Calculated properties

Q: What does transition-state theory on HSE06-D3(BJ)//r2SCAN+rVV10 give for MoCl5 adsorbed on a full inhibitor layer of butyl(dimethylamino)dimethylsilane (bound by SiMe2(nBu)(NMe2) + H* → SiC6H15* + C2H7N; 2.1 per nm²), less one molecule per cell, on OH-terminated amorphous SiO2 (4.1 OH nm⁻²) (surface cell area 1.45 nm²) (remark: not checked against measurements; one patch of a glass that a learned potential made; the slab has a lower form; with estimated vibrations)?
A: The Arrhenius activation energy of molecular desorption at 400 °C is 0.73 eV, the base-10 logarithm of the rate constant for desorption of the intact molecule in s⁻¹ at 250 °C is 9.5, the base-10 logarithm of the rate constant for desorption of the intact molecule in s⁻¹ at 400 °C is 11.1 and the base-10 logarithm of the rate constant for desorption of the intact molecule in s⁻¹ at 550 °C is 12.1.

Q: What does transition-state theory on ωB97M-V//r2SCAN+rVV10 give for N,N-dimethylaniline adsorbed on OH-terminated amorphous HfO2 (6.7 OH nm⁻²) (surface cell area 1.19 nm²) (remark: not checked against measurements; one patch of a glass that a learned potential made)?
A: The Arrhenius activation energy of molecular desorption at 250 °C is 1.27 eV, the base-10 logarithm of the rate constant for desorption of the intact molecule in s⁻¹ at 150 °C is 3.6, the base-10 logarithm of the rate constant for desorption of the intact molecule in s⁻¹ at 250 °C is 6.5, the base-10 logarithm of the rate constant for desorption of the intact molecule in s⁻¹ at 350 °C is 8.5 and the base-10 logarithm of the rate constant for desorption of the intact molecule in s⁻¹ at 450 °C is 9.8.

Task: estimate the transition-state theory on rev-vdW-DF2//r2SCAN+rVV10 result for tetrakis(dimethylamido)titanium adsorbed on a full inhibitor layer of bis(dimethylamino)dimethylsilane (bound by SiMe2(NMe2)2 → SiC6H17N2* + ½ H2; 1.9 per nm²), less one molecule per cell, on bare Ru(0001) (1.57 nm² cell) (remark: not checked against measurements; it binds more strongly between the inhibitors; rates may be too high at low temperature; with estimated vibrations).
Answer: Arrhenius activation energy of molecular desorption at 250 °C 0.89 eV, base-10 logarithm of the rate constant for desorption of the intact molecule in s⁻¹ at 150 °C 8.3, base-10 logarithm of the rate constant for desorption of the intact molecule in s⁻¹ at 250 °C 10.3 and base-10 logarithm of the rate constant for desorption of the intact molecule in s⁻¹ at 350 °C 11.7

Q: What does transition-state theory on r2SCAN+rVV10 give for ZrCl4 adsorbed on a full inhibitor layer of butanethiol (bound by BuSH → C4H9* + S* + ½ H2; 2.7 per nm²), less one molecule per cell, on W(110) (clean surface) (surface cell area 1.48 nm²) (remark: not checked against measurements; with estimated vibrations)?
A: The Arrhenius activation energy of molecular desorption at 250 °C is 2.46 eV, the log10 of the frequency factor for molecular desorption in s⁻¹ at 250 °C is 17.7, the base-10 logarithm of the rate constant for desorption of the intact molecule in s⁻¹ at 150 °C is -11.7, the base-10 logarithm of the rate constant for desorption of the intact molecule in s⁻¹ at 250 °C is -6.0 and the base-10 logarithm of the rate constant for desorption of the intact molecule in s⁻¹ at 350 °C is -2.2.

Task: estimate the transition-state theory on r2SCAN+rVV10 result for bis(ethylcyclopentadienyl)ruthenium adsorbed on a full inhibitor layer of trimethoxy(propyl)silane (bound by Si(nPr)(OMe)3 → SiC5H13O2* + CH3O*; 1.7 per nm²), less one molecule per cell, on clean TiN(100) (surface cell area 1.78 nm²) (remark: not checked against measurements; its electronic state is in doubt; with estimated vibrations).
Answer: Arrhenius activation energy of molecular desorption at 250 °C 0.97 eV, log10 of the frequency factor for molecular desorption in s⁻¹ at 250 °C 18.2, base-10 logarithm of the rate constant for desorption of the intact molecule in s⁻¹ at 150 °C 6.7, base-10 logarithm of the rate constant for desorption of the intact molecule in s⁻¹ at 250 °C 8.9 and base-10 logarithm of the rate constant for desorption of the intact molecule in s⁻¹ at 350 °C 10.4

Q: What does transition-state theory on optB88-vdW//r2SCAN+rVV10 give for tricarbonyl(trimethylenemethane)ruthenium adsorbed on a full inhibitor layer of butylamine (bound by BuNH2 → C4H11N*; 1.7 per nm²), less one molecule per cell, on amorphous Si3N4 surface with 4.3 NH2 nm⁻² and 4.3 NH nm⁻² (surface cell area 1.16 nm²) (remark: not checked against measurements; one patch of a glass that a learned potential made; the slab has a lower form; with estimated vibrations)?
A: The Arrhenius activation energy of molecular desorption at 250 °C is 0.79 eV, the base-10 logarithm of the rate constant for desorption of the intact molecule in s⁻¹ at 150 °C is 8.1, the base-10 logarithm of the rate constant for desorption of the intact molecule in s⁻¹ at 250 °C is 10.0 and the base-10 logarithm of the rate constant for desorption of the intact molecule in s⁻¹ at 350 °C is 11.2.

Task: estimate the transition-state theory on ωB97M-V//r2SCAN+rVV10 result for dicarbonyl(methylcyclopentadienyl)(nitrosyl)molybdenum adsorbed on OH-terminated amorphous Al2O3 (7.2 OH nm⁻²) (surface cell area 1.11 nm²) (remark: not checked against measurements; one patch of a glass that a learned potential made; the slab has a lower form).
Answer: Arrhenius activation energy of molecular desorption at 250 °C 1.16 eV, base-10 logarithm of the rate constant for desorption of the intact molecule in s⁻¹ at 150 °C 4.6, base-10 logarithm of the rate constant for desorption of the intact molecule in s⁻¹ at 250 °C 7.3, base-10 logarithm of the rate constant for desorption of the intact molecule in s⁻¹ at 350 °C 9.1 and base-10 logarithm of the rate constant for desorption of the intact molecule in s⁻¹ at 450 °C 10.3